{"formula": "Zr3Pd2PtAl3", "sg": "P-62m", "xc": "r2SCAN", "remark": "metallic, and in good metals electrons carry most of the heat", "electronic thermal conductivity κe at 300 K estimated using the Wiedemann-Franz law [W/(m·K)]": 7.3, "K/μ": 2.37, "longitudinal wave speed cL [km s⁻¹]": 5.48, "transverse acoustic velocity [km s⁻¹]": 2.85, "Debye-averaged speed of sound [km s⁻¹]": 3.18, "characteristic Debye temperature Θ [K]": 363, "minimum lattice contribution to the thermal conductivity [W/(m·K)]": 0.91}
{"formula": "MgPdAgIn", "sg": "F-43m", "xc": "r2SCAN", "remark": "metallic, and in good metals electrons carry most of the heat", "electronic thermal conductivity κe at 300 K estimated using the Wiedemann-Franz law [W/(m·K)]": 120, "K/μ": 3.10, "longitudinal wave speed cL [km s⁻¹]": 4.17, "transverse acoustic velocity [km s⁻¹]": 1.98, "Debye-averaged speed of sound [km s⁻¹]": 2.23, "characteristic Debye temperature Θ [K]": 255, "minimum lattice contribution to the thermal conductivity [W/(m·K)]": 0.67}
{"formula": "gadolinium nickel borocarbide (GdNi2B2C)", "sg": "I4/mmm", "xc": "r2SCAN", "remark": "metallic, and in good metals electrons carry most of the heat", "κe at 300 K (Wiedemann–Franz, PBEsol) [W/(m·K)]": 32, "K/μ": 2.39, "longitudinal wave speed cL [km s⁻¹]": 6.15, "transverse acoustic velocity [km s⁻¹]": 3.19, "Debye-averaged speed of sound [km s⁻¹]": 3.57, "characteristic Debye temperature Θ [K]": 479, "minimum lattice contribution to the thermal conductivity [W/(m·K)]": 1.4}
{"formula": "SrCuIn3", "sg": "I4mm", "xc": "r2SCAN", "remark": "metallic, and in good metals electrons carry most of the heat", "electronic thermal conductivity κe at 300 K estimated using the Wiedemann-Franz law [W/(m·K)]": 59, "K/μ": 2.00, "longitudinal wave speed cL [km s⁻¹]": 3.66, "transverse acoustic velocity [km s⁻¹]": 2.00, "Debye-averaged speed of sound [km s⁻¹]": 2.23, "characteristic Debye temperature Θ [K]": 228, "minimum lattice contribution to the thermal conductivity [W/(m·K)]": 0.50}
{"formula": "Mg3RhCu2", "sg": "P4/mmm", "xc": "r2SCAN", "remark": "metallic, and in good metals electrons carry most of the heat", "electronic thermal conductivity κe at 300 K estimated using the Wiedemann-Franz law [W/(m·K)]": 110, "K/μ": 1.90, "longitudinal wave speed cL [km s⁻¹]": 5.21, "transverse acoustic velocity [km s⁻¹]": 2.90, "Debye-averaged speed of sound [km s⁻¹]": 3.23, "characteristic Debye temperature Θ [K]": 389, "minimum lattice contribution to the thermal conductivity [W/(m·K)]": 1.0}
{"formula": "CaNi2P2", "sg": "I4/mmm", "xc": "r2SCAN", "remark": "metallic, and in good metals electrons carry most of the heat", "electronic thermal conductivity κe at 300 K estimated using the Wiedemann-Franz law [W/(m·K)]": 52, "K/μ": 1.54, "longitudinal wave speed cL [km s⁻¹]": 6.73, "transverse acoustic velocity [km s⁻¹]": 3.97, "Debye-averaged speed of sound [km s⁻¹]": 4.40, "characteristic Debye temperature Θ [K]": 543, "minimum lattice contribution to the thermal conductivity [W/(m·K)]": 1.4}
{"formula": "MAX-phase Zr2InN", "xc": "r2SCAN", "remark": "metallic, and in good metals electrons carry most of the heat", "electronic thermal conductivity κe at 300 K estimated using the Wiedemann-Franz law [W/(m·K)]": 23, "K/μ": 1.66, "longitudinal wave speed cL [km s⁻¹]": 5.90, "transverse acoustic velocity [km s⁻¹]": 3.42, "Debye-averaged speed of sound [km s⁻¹]": 3.79, "characteristic Debye temperature Θ [K]": 435, "minimum lattice contribution to the thermal conductivity [W/(m·K)]": 1.1}
{"formula": "Ca3Rh8B6", "sg": "Fmmm", "xc": "r2SCAN", "remark": "metallic, and in good metals electrons carry most of the heat", "electronic thermal conductivity κe at 300 K estimated using the Wiedemann-Franz law [W/(m·K)]": 29, "K/μ": 1.91, "longitudinal wave speed cL [km s⁻¹]": 6.49, "transverse acoustic velocity [km s⁻¹]": 3.60, "Debye-averaged speed of sound [km s⁻¹]": 4.01, "characteristic Debye temperature Θ [K]": 503, "minimum lattice contribution to the thermal conductivity [W/(m·K)]": 1.4}
{"formula": "Nb2CP", "sg": "P63/mmc", "xc": "r2SCAN", "remark": "metallic, and in good metals electrons carry most of the heat", "electronic thermal conductivity κe at 300 K estimated using the Wiedemann-Franz law [W/(m·K)]": 40, "K/μ": 1.58, "longitudinal wave speed cL [km s⁻¹]": 7.86, "transverse acoustic velocity [km s⁻¹]": 4.60, "Debye-averaged speed of sound [km s⁻¹]": 5.10, "characteristic Debye temperature Θ [K]": 635, "minimum lattice contribution to the thermal conductivity [W/(m·K)]": 1.7}
{"formula": "Mg6Rh2Ir", "sg": "P-3m1", "xc": "r2SCAN", "remark": "metallic, and in good metals electrons carry most of the heat", "electronic thermal conductivity κe at 300 K estimated using the Wiedemann-Franz law [W/(m·K)]": 72, "K/μ": 1.91, "longitudinal wave speed cL [km s⁻¹]": 4.97, "transverse acoustic velocity [km s⁻¹]": 2.76, "Debye-averaged speed of sound [km s⁻¹]": 3.07, "characteristic Debye temperature Θ [K]": 359, "minimum lattice contribution to the thermal conductivity [W/(m·K)]": 0.90}
{"formula": "HfZrO", "sg": "P3m1", "xc": "r2SCAN", "remark": "metallic, and in good metals electrons carry most of the heat", "electronic thermal conductivity κe at 300 K estimated using the Wiedemann-Franz law [W/(m·K)]": 31, "K/μ": 1.72, "longitudinal wave speed cL [km s⁻¹]": 5.63, "transverse acoustic velocity [km s⁻¹]": 3.22, "Debye-averaged speed of sound [km s⁻¹]": 3.58, "characteristic Debye temperature Θ [K]": 425, "minimum lattice contribution to the thermal conductivity [W/(m·K)]": 1.1}
{"formula": "LaMg2Ag2", "sg": "I4/mmm", "xc": "r2SCAN", "remark": "metallic, and in good metals electrons carry most of the heat", "electronic thermal conductivity κe at 300 K estimated using the Wiedemann-Franz law [W/(m·K)]": 39, "K/μ": 4.14, "longitudinal wave speed cL [km s⁻¹]": 3.63, "transverse acoustic velocity [km s⁻¹]": 1.55, "Debye-averaged speed of sound [km s⁻¹]": 1.76, "characteristic Debye temperature Θ [K]": 181, "minimum lattice contribution to the thermal conductivity [W/(m·K)]": 0.45}
{"formula": "MgRhCuZn", "sg": "Pmmm", "xc": "r2SCAN", "remark": "metallic, and in good metals electrons carry most of the heat", "κe at 300 K (Wiedemann–Franz, PBEsol) [W/(m·K)]": 85, "K/μ": 2.21, "longitudinal wave speed cL [km s⁻¹]": 5.23, "transverse acoustic velocity [km s⁻¹]": 2.78, "Debye-averaged speed of sound [km s⁻¹]": 3.10, "characteristic Debye temperature Θ [K]": 386, "minimum lattice contribution to the thermal conductivity [W/(m·K)]": 1.0}
{"formula": "HfPd2Pt", "sg": "P4/mmm", "xc": "r2SCAN", "remark": "metallic, and in good metals electrons carry most of the heat", "electronic thermal conductivity κe at 300 K estimated using the Wiedemann-Franz law [W/(m·K)]": 70, "K/μ": 2.13, "longitudinal wave speed cL [km s⁻¹]": 4.76, "transverse acoustic velocity [km s⁻¹]": 2.56, "Debye-averaged speed of sound [km s⁻¹]": 2.86, "characteristic Debye temperature Θ [K]": 339, "minimum lattice contribution to the thermal conductivity [W/(m·K)]": 0.87}
{"formula": "Ni4PdAlP", "sg": "P4/mmm", "xc": "r2SCAN", "remark": "metallic, and in good metals electrons carry most of the heat", "electronic thermal conductivity κe at 300 K estimated using the Wiedemann-Franz law [W/(m·K)]": 62, "K/μ": 2.08, "longitudinal wave speed cL [km s⁻¹]": 6.44, "transverse acoustic velocity [km s⁻¹]": 3.49, "Debye-averaged speed of sound [km s⁻¹]": 3.89, "characteristic Debye temperature Θ [K]": 508, "minimum lattice contribution to the thermal conductivity [W/(m·K)]": 1.4}
{"formula": "Zr6C5O", "sg": "C2/m", "xc": "r2SCAN", "remark": "metallic, and in good metals electrons carry most of the heat", "electronic thermal conductivity κe at 300 K estimated using the Wiedemann-Franz law [W/(m·K)]": 45, "K/μ": 1.32, "longitudinal wave speed cL [km s⁻¹]": 8.28, "transverse acoustic velocity [km s⁻¹]": 5.08, "Debye-averaged speed of sound [km s⁻¹]": 5.61, "characteristic Debye temperature Θ [K]": 712, "minimum lattice contribution to the thermal conductivity [W/(m·K)]": 1.9}